Simulation summary

According to TM, Fe3Rh2PdNi6 (space group Pmm2) has a D(E) averaged from about 0.4 eV below to about 0.4 eV above E_F of 0.803 states/eV per atom, a spin polarization near the Fermi level of -34.52 % and a max. atomic spin moment m_s of 2.999 μB.

At the WC level, cubic RbPbRhF₆ (space group F4̄3m, cubic) shows a formation enthalpy of -2.0 eV atom⁻¹.